Computed values

1. ScTiCu<sub>4</sub>GaAl (space group #123), Zn-for-Cu substitution (ZnCu), 1 in 16: r²SCAN a 4.265 Å, cell parameter along the c axis 6.144 Å, average distance from the dopant site to its 14 nearest neighbors 2.818 Å, atomic volume change ΔΩ/Ω<sub>0</sub> 0.619 %
2. RbH<sub>3</sub>O<sub>2</sub> (space group #36), Na-for-Rb substitution (NaRb), 1 in 6: HSE calculated largest energy gap near the Fermi level 5.831 eV, calculated electronic gap between occupied and empty levels 5.831 eV
3. Ag2Cu4Al (space group R3m), (11-20) surface, 6.8 Å film: PET-OMat-S (machine-learned potential) specific surface energy 1.09 J/m^2
4. Cs<sub>2</sub>V<sub>5</sub>O<sub>13</sub> (space group #107): r2SCAN+D3(BJ)-ATM maximum site-projected spin moment 0.603 μ_B
5. (110) TaCu<sub>2</sub>Al surface (space group #123), 8.1 Å film: PET-OMat-S (machine-learned potential) specific surface energy 1.78 J/m^2
6. CuIn<sub>4</sub>MnSe<sub>8</sub> (space group #160): GGA-PBEsol mean density of states in a window of roughly ±0.4 eV centred on E<sub>F</sub> 0.221 states/eV per atom, electron spin polarization in an energy window around E<sub>F</sub> 35.76 %, maximum site-projected spin moment 3.722 μ_B
7. (101) CaV<sub>2</sub>Ga<sub>4</sub> surface (space group #139), 4.0 Å film: r²SCAN E<sub>vac</sub> − E<sub>F</sub> 4.63 eV
8. Ta4Nb4Co (space group I4/mmm): HSE volume 17.1 A^3/atom
9. NbPt<sub>6</sub>Sn (space group #123), neutral Pt vacancy (VPt) (next to 4 Nb and 8 Pt), 32-atom cell, from the pure elements: r²SCAN E<sub>form</sub> 1.40 eV
10. V<sub>5</sub>Mo<sub>2</sub>, slab model of the (100) surface, about 9 Å thick ({332} on the underlying cubic axes), with Ta for the outermost V: HSE E<sub>vac</sub> − E<sub>F</sub> 3.55 eV
11. PdAu3In (space group Cmcm), (110) surface, 8.0 Å film: r²SCAN calculated band gap 0.00 eV
12. Ba2BiSbO6 (space group C2/m): HSE calculated band gap 2.86 eV
13. (100) MnCo<sub>3</sub> surface (space group #139), 3.5 Å film: PBEsol+DMFT highest long-lived on-site d-electron moment in the paramagnetic (PM) phase 3.901 μ_B, maximum instantaneous local moment of a d shell 3.986 μ_B
14. (010) Y<sub>2</sub>Ni<sub>3</sub>B<sub>6</sub> surface (space group #65), 12.9 Å film: MS-PBEl mean density of states in a window of roughly ±0.2 eV centred on E<sub>F</sub> 0.488 states/eV per atom
15. Pb3SnSSe3 (space group Amm2), neutral Se interstitial, 32-atom cell: HSE (remark: doubtful: the cells may differ in a second way, such as a distortion that only some of them made, so their differences needn't come from the stated change) largest displacement of a host atom 1.610 Å
16. RbWCl6 (space group R-3m), (11-20) surface, 9.5 Å film: r²SCAN specific surface energy 0.06 J/m^2
17. Ba2CdB2O6 (space group C2/m): HSE calculated E<sub>g</sub> (direct) 4.991 eV
18. Ba2SeTe (space group P4/mmm), (110) surface, 16.9 Å film: GGA-PBEsol specific surface energy 0.28 J/m^2
19. (110) Sr<sub>2</sub>Pt<sub>2</sub>GaAl surface (space group #72), 11.4 Å film: GGA-PBEsol mean density of states in a window of roughly ±0.2 eV centred on E<sub>F</sub> 0.604 states/eV per atom
20. LaPt<sub>4</sub>CuGa<sub>2</sub> (space group #166), Zn-for-Ga substitution (ZnGa), 12.5% Zn: r2SCAN+D3(BJ) mean density of states in a window of roughly ±0.4 eV centred on E<sub>F</sub> 0.396 states/eV per atom
21. Y<sub>3</sub>Se<sub>2</sub>S<sub>2</sub> (space group #12): GGA-PBEsol mean density of states in a window of roughly ±0.2 eV centred on E<sub>F</sub> 0.248 states/eV per atom
22. Ti<sub>5</sub>Al<sub>2</sub>C<sub>2</sub>N (space group #166), neutral N vacancy (VN), 40-atom cell: r²SCAN average outward breathing displacement of the defect's nearest neighbours 0.064 Å, largest displacement of a host atom 0.067 Å
23. (110) Ba<sub>5</sub>AuAg<sub>4</sub> surface (space group #123), 11.3 Å film: HISS mean density of states in a window of roughly ±0.2 eV centred on E<sub>F</sub> 0.880 states/eV per atom
24. MgSnF6 (space group R-3), (11-20) surface, 13.3 Å film: HSE calculated E<sub>g</sub> (direct) 7.146 eV
25. AuAsTe (space group C2/m), (100) surface, 11.5 Å film: SCAN+rVV10 (remark: doubtful) E<sub>vac</sub> − E<sub>F</sub> 4.50 eV
26. ScPd5Ag2, (100) film, about 8 Å thick ({110} on the underlying tetragonal axes): HSE calculated band gap 0.00 eV
27. (10-10) RbNiBr<sub>3</sub> surface (space group #194), 6.3 Å film: WC (remark: not the ground state) maximum site-projected spin moment 1.380 μ_B
28. Ti2TaSb (space group P4/mmm), (110) surface, 7.3 Å film: SOGGA mean density of states in a window of roughly ±0.2 eV centred on E<sub>F</sub> 1.212 states/eV per atom
29. yavapaiite-type SrGeP<sub>2</sub>O<sub>8</sub> (space group #12): HSE a 7.916 Å, unit cell dimension b 5.083 Å, cell parameter along the c axis 7.381 Å
30. RbNaPb<sub>2</sub>As<sub>2</sub> (space group #8): GGA-PBEsol VRH shear modulus G 12.80 GPa, isotropic Young's modulus in the Voigt–Reuss–Hill (VRH) scheme 32.48 GPa, Voigt-Reuss-Hill Poisson ratio ν<sub>VRH</sub> 0.269, aggregate compressional wave velocity V<sub>P</sub> 2.609 km s⁻¹, shear sound speed (polycrystalline) 1.466 km s⁻¹, elastic-constant Debye temperature T<sub>D</sub> 154.2 K
31. Ac<sub>2</sub>Cu<sub>2</sub>O<sub>2</sub>SeS (space group #74): MACE-MPA-0 (machine-learned potential) VRH shear modulus G 27.60 GPa, isotropic Young's modulus in the Voigt–Reuss–Hill (VRH) scheme 72.79 GPa, highest phonon frequency at q = 0 for the cell used in the calculation 472.8 cm-1, AcCuOS–AcCuOSe mixing energy (P4/nmm endmembers as reference) -1.678 meV atom⁻¹, Voigt-Reuss-Hill Poisson ratio ν<sub>VRH</sub> 0.318, aggregate compressional wave velocity V<sub>P</sub> 3.653 km s⁻¹
32. (001) BaCu<sub>2</sub>HfSe<sub>4</sub> surface (space group #23), 4.2 Å film: HSE calculated E<sub>g</sub> (direct) 3.274 eV